Calculated properties

Q: What does HSE06 on r²SCAN geometries give for an O atom (bonded to 1 In, 1 Ga and 2 Zn; 2.67 Å from the defect) at an O vacancy (charge 0; the missing O was bonded to 1 Ga and 3 Zn; nearest metals Zn at 1.4 Å, Ga at 1.6 Å, Zn at 2.0 Å, Zn at 2.0 Å and Ga at 3.1 Å) in a-In–Ga–Zn–O with cation ratio In:Ga:Zn = 1:3:2 (remark: such values missed their lab check; a learned potential made the glass; the sign means little, as η is near 1)?
A: The ¹⁷O quadrupole coupling constant (C_Q) is 3.31 MHz.

Task: estimate the ωB97M-V//r²SCAN+rVV10 result for O2 on fully dehydroxylated α-quartz SiO2(0001), closed by siloxane bridges (coverage 0.70 × 10¹⁴ cm⁻², molecular state) (remark: not checked against measurements).
Answer: E_ad (negative values indicate attraction to the surface) -0.11 eV

Task: estimate the DFT-r2SCAN result for a Ga atom (bonded to 4 O; to 5 O without the defect; 3.98 Å from the defect) at an O vacancy holding one H (charge +1; as H on metal; the missing O was bonded to 2 In and 2 Ga; nearest metals In at 2.2 Å, Ga at 2.4 Å, Ga at 2.4 Å, In at 2.8 Å and Ga at 3.4 Å) in indium gallium oxide (amorphous, 1 In per 1 Ga) (remark: not checked against measurements; a learned potential made the glass; without the cell's charged background, about 0.2 eV higher per unit of positive charge; with the core hole its sign may differ).
Answer: Ga 1s binding energy shift without final-state effects, relative to the Ga average in the defect-free film 0.32 eV and initial-state ΔBE(Ga 1s) vs. the same atom without the defect 0.18 eV

Q: What does HSE06-D3(BJ)//r²SCAN+rVV10 give for the reaction SiH2Cl* → SiHCl* + H* (decomposition of an adsorbed fragment; the group's H moves to a surface Ge atom that is three or more bonds from its site, and its Si atom bonds to a surface Ge atom that is three or more bonds from its site) at the two atoms of one dimer (Ge-SiH2Cl and Ge-Cl) on otherwise clean Si(001)-(2×1) with a Ge top layer (2.36 nm² surface cell) (remark: r2SCAN+rVV10 missed its lab check on barriers; a lower path may exist; a state with two lone dangling bonds may have a lower, spin-polarized form)?
A: The forward activation energy is 2.22 eV.

Task: estimate the DFT-PBEsol result for the Ru(Zr) defect in B1 zirconium mononitride (remark: not checked against measurements).
Answer: diagonal component of the isotropic elastic dipole tensor, P_11 = P_22 = P_33 (positive for lattice expansion) -6.8 eV

Task: estimate the r²SCAN with a full core hole result for an O atom (neighbours Ga at 1.85 Å (which has 4 O), Zn at 1.91 Å (4 O), In at 2.14 Å (5 O)) in a-In–Ga–Zn–O with cation ratio In:Ga:Zn = 4:2:3 (quenched, defect-free, sample ID 3, 1 eV broadening applied, energy calibrant: measured ZnO peak) (remark: such values missed their lab check; a learned potential made the glass).
Answer: O K-edge absorption onset at a cross section of 0.25 Mb 532.16 eV, centre of gravity of the oxygen K-edge X-ray absorption spectrum over 528–548 eV 538.51 eV, E_peak (O K-edge XAS, peak 1 of 3) 534.2 eV, absorption peak position E_peak at the O K edge (peak 2 of 3) 538.3 eV and energy of the 3rd of 3 absorption maxima at the oxygen K edge 540.5 eV

Task: estimate the r²SCAN ΔSCF on r²SCAN+rVV10 geometries result for an N atom (bonded to N) of intact adsorbed N2 on O(2×2)/Ru(0001) surface with hcp-site O at 1/4 ML coverage (adsorbate coverage of 0.99 per nm²) (remark: not checked against measurements).
Answer: N 1s core-level shift (CLS) in binding energy from N bonded to N in the free N2 molecule, after addition of the adsorbate-free work function -5.86 eV, initial-state N 1s CLS vs N bonded to N in N2(g), with the adsorbate-free surface work function Φ added 0.22 eV and core-hole screening component of the N 1s XPS shift relative to N-bonded N in gaseous N2 after adding the work function of the surface without the adsorbate -6.08 eV

Task: estimate the DFT-HSE06 result for C_i near the SiO2/4H-SiC(11-20) interface (0.8 Å into the amorphous SiO2 from interface 1, bonded to 1 C + 1 O at charge +2, bonded to 1 C + 1 O + 1 Si at charge 0) (remark: one site in one model; a metastable level; this method missed its lab check).
Answer: vertical transition level for charge +2 to +1 above the VBM of 4H-SiC 2.91 eV, energy gained by relaxing the defect in charge state +1 from the geometry of charge state +2 0.93 eV, vertical transition level for charge +1 to +2 above the VBM of 4H-SiC 0.07 eV, energy gained by relaxing the defect in charge state +2 from the geometry of charge state +1 1.91 eV and configuration-coordinate difference ΔQ between the +2 and +1 charge states 2.0 amu^½ Å